Computed values

Crystal	Symmetry	Method	Result
BiMgAtO6	No. 149	r2SCAN	nearest neighbours (At–O) 2.00 Å; nearest neighbours (Mg–O) 2.08 Å; nearest neighbours (Bi–O) 2.37 Å
BaSrAg2H6	No. 15	r2SCAN	nearest neighbours (Ag–H) 1.74 Å; nearest neighbours (Sr–H) 2.41 Å; nearest neighbours (Ba–H) 2.64 Å
K6Br5Cl	C2/m	r2SCAN+rVV10	nearest neighbours (K–Cl) 3.18 Å; nearest neighbours (K–Br) 3.24 Å
CsHgScI6	No. 5	r2SCAN+rVV10	nearest neighbours (Hg–I) 2.73 Å; nearest neighbours (Sc–I) 2.82 Å; nearest neighbours (Cs–I) 3.74 Å
C16H18NPS2	P-1	r2SCAN+rVV10	nearest neighbours (H–N) 1.02 Å; nearest neighbours (C–H) 1.08 Å; nearest neighbours (C–N) 1.32 Å; nearest neighbours (C–C) 1.39 Å; nearest neighbours (C–S) 1.66 Å; nearest neighbours (C–P) 1.80 Å
Y2Rh4Cu2B	No. 139	r2SCAN	nearest neighbours (Rh–B) 2.09 Å; nearest neighbours (Cu–B) 2.10 Å; nearest neighbours (Y–Rh) 2.84 Å
CaAg5Ga2	No. 71	r2SCAN	nearest neighbours (Ag–Ga) 2.57 Å; nearest neighbours (Ca–Ga) 3.14 Å
C10H20N4O3	No. 2	r2SCAN+rVV10	nearest neighbours (H–O) 0.99 Å; nearest neighbours (H–N) 1.01 Å; nearest neighbours (C–H) 1.09 Å; nearest neighbours (C–O) 1.23 Å; nearest neighbours (C–N) 1.30 Å
CeSe2Br2	No. 12	r2SCAN+rVV10	nearest neighbours (Se–Se) 2.31 Å; nearest neighbours (Ce–Br) 2.88 Å
Rb3CeF7	No. 8	r2SCAN	nearest neighbours (Ce–F) 2.22 Å; nearest neighbours (Rb–F) 2.74 Å
MgPdIn5	No. 123	r2SCAN	nearest neighbours (Pd–In) 2.80 Å; nearest neighbours (In–In) 3.13 Å; nearest neighbours (Mg–In) 3.19 Å
Sc2Rh	No. 140	r2SCAN	nearest neighbours (Sc–Rh) 2.78 Å
Tl5ICl4	No. 12	r2SCAN+rVV10	nearest neighbours (Tl–Cl) 3.07 Å; nearest neighbours (Tl–I) 3.43 Å
KCeCuCl6	No. 15	r2SCAN+rVV10	nearest neighbours (Cu–Cl) 2.37 Å; nearest neighbours (Ce–Cl) 2.64 Å; nearest neighbours (K–Cl) 3.07 Å
RbV5Se8	No. 12	r2SCAN	nearest neighbours (V–Se) 2.45 Å; nearest neighbours (Rb–Se) 3.57 Å
titanium(IV) oxide (TiO2)	No. 62	r2SCAN	nearest neighbours (Ti–O) 1.79 Å
Sc3AlO	No. 194	r2SCAN	nearest neighbours (Sc–O) 2.21 Å; nearest neighbours (Sc–Al) 3.09 Å
LaPdCuAl	No. 160	r2SCAN	nearest neighbours (Cu–Al) 2.57 Å; nearest neighbours (Pd–Al) 2.57 Å; nearest neighbours (La–Pd) 2.99 Å
Li4Co5SnO12	No. 12	r2SCAN+U	nearest neighbours (Co–O) 1.87 Å; nearest neighbours (Sn–O) 2.05 Å; nearest neighbours (Li–O) 2.12 Å
Mo5Ge3	No. 140	r2SCAN	nearest neighbours (Ge–Ge) 2.48 Å; nearest neighbours (Mo–Mo) 2.48 Å; nearest neighbours (Mo–Ge) 2.58 Å
FePtGaO6	No. 163	r2SCAN+U	nearest neighbours (Pt–O) 1.95 Å; nearest neighbours (Ga–O) 1.96 Å; nearest neighbours (Fe–O) 2.04 Å
MoPdPt	No. 59	r2SCAN	nearest neighbours (Pd–Pt) 2.71 Å; nearest neighbours (Mo–Pt) 2.74 Å
(NH4)2CrO4	No. 12	r2SCAN+rVV10	nearest neighbours (N–H) 1.03 Å; nearest neighbours (Cr–O) 1.64 Å
Nb12Sn3Bi	Pmmm	r2SCAN	nearest neighbours (Nb–Nb) 2.59 Å; nearest neighbours (Nb–Sn) 2.94 Å; nearest neighbours (Nb–Bi) 2.98 Å
MgAg6Sb	No. 123	r2SCAN	nearest neighbours (Ag–Ag) 2.86 Å; nearest neighbours (Mg–Ag) 2.93 Å; nearest neighbours (Ag–Sb) 2.95 Å
Sr2MgCu2	No. 127	r2SCAN	nearest neighbours (Cu–Cu) 2.45 Å; nearest neighbours (Sr–Cu) 3.19 Å; nearest neighbours (Mg–Cu) 3.20 Å
C15H15BrO3	No. 4	r2SCAN+rVV10	nearest neighbours (C–H) 1.08 Å; nearest neighbours (C–O) 1.21 Å; nearest neighbours (C–C) 1.33 Å; nearest neighbours (C–Br) 1.90 Å
TlSrLaCuO5	P4mm	r2SCAN+U	nearest neighbours (Cu–O) 1.90 Å; nearest neighbours (Tl–O) 2.04 Å; nearest neighbours (La–O) 2.52 Å; nearest neighbours (Sr–O) 2.69 Å
AgZnScF6	No. 163	r2SCAN	nearest neighbours (Sc–F) 2.03 Å; nearest neighbours (Zn–F) 2.04 Å; nearest neighbours (Ag–F) 2.47 Å
Ba3PdAu	No. 38	r2SCAN	nearest neighbours (Ba–Pd) 3.09 Å; nearest neighbours (Ba–Au) 3.29 Å
Cs3Tl(SeO3)2	No. 164	r2SCAN	nearest neighbours (Se–O) 1.70 Å; nearest neighbours (Tl–O) 2.80 Å; nearest neighbours (Cs–O) 3.12 Å
gasparite-(Ce) (cerous arsenate)	-	r2SCAN+U	nearest neighbours (As–O) 1.68 Å; nearest neighbours (Ce–O) 2.47 Å